Simulation summary

With HSE, we obtain for Tl4F3Br (Pmmm) a conduction-band effective mass of 0.38 m_0. Calculations on Mn4PdPtNi4 (P4/m) with GGA-PBEsol yield a ν (Hill average) of 0.324, a longitudinal wave velocity of the polycrystalline aggregate of 5.326 km s⁻¹, a transverse sound velocity vt of the polycrystalline aggregate of 2.716 km s⁻¹ and a Debye temperature from elastic constants of 392.1 K. Calculations on CrHgTe4 (No. 10) with r²SCAN yield an electronic density of states near the Fermi level (within about 0.4 eV) of 0.413 states/eV per atom and a largest atomic spin magnetic moment of 3.039 μB. Calculations on calcium zirconate (No. 38) with TASK yield a conduction-band effective mass of 0.99 m_0. With r2SCAN+D3(BJ), we obtain for ZnSn3O4 (No. 107) an atomic volume of 17 Å^3/atom. Calculations on TaCo4Au (No. 216) with GGA-PBEsol yield an atomic volume of 12 Å^3/atom. With r²SCAN, we obtain for Ti3Co2Cu (No. 123) an E_form of -0.2 eV/atom. Calculations on Pb3Zn2Te5 (R-3m) (on the lattice of Pb3Cd2Te5) with r²SCAN yield a computed energy band gap of 0.0 eV. Calculations on CuAu-ordered copper indium sulfide (under uniaxial strain of +1% in the [110] direction) with HSE yield a mean lateral strain ε_lat of -0.443 %. With GGA-PBEsol, we obtain for Tl2PdF3Br (No. 38) (applied [001]–[100] shear of +2.25%) a hole effective mass (harmonic mean over directions) of 0.866 m_0, a strain energy of 0.265 meV per atom and a τ of 0.145 GPa. Calculations on KAgCl3 (No. 15) with GGA-PBEsol (remark: without LO-TO splitting) yield an ω_max(Γ) of 326 cm-1. With r²SCAN, we obtain for Nb2AlN (No. 194) ((10-10) in-plane biaxial strain of -2.4%) a c lattice constant of 14.10 angstrom, a ρ of 6.931 g cm⁻³, a mean nearest-neighbor separation of 2.329 angstrom, a shortest center-to-vertex distance in the N coordination polyhedron of 2.179 angstrom, a maximum first-shell N–neighbour separation r_max of 2.190 angstrom and an out-of-plane strain normal to (10-10) of 2.293 %. With r²SCAN, we obtain for Sr3RuFe2O9 (No. 164) ((11-20) in-plane biaxial strain of +1%) an out-of-plane strain normal to (11-20) of -0.578 %. With PET-OMat-S (machine-learned potential), we obtain for Ir7Sb (No. 225) a shear modulus (VRH average) of 153.8 GPa, a Young's modulus E in the Hill approximation of 393.7 GPa, a single-crystal elastic constant C11 of 446.2 GPa, a single-crystal elastic constant C12 of 223.8 GPa, a single-crystal elastic constant C44 of 191.2 GPa and a ν (Hill average) of 0.280. Calculations on Mn14VCo (No. 123) with MACE-MPA-0 (machine-learned potential) yield a single-crystal elastic constant C44 of 95.98 GPa, a ν (Hill average) of 0.375, a longitudinal wave velocity of the polycrystalline aggregate of 4.437 km s⁻¹, a transverse sound velocity vt of the polycrystalline aggregate of 1.985 km s⁻¹ and a Debye temperature from elastic constants of 296.5 K. With r²SCAN, we obtain for Bi8Te3 (R-3m) (at 8 GPa) a relative change in volume ΔV/V0 of -14.84 %.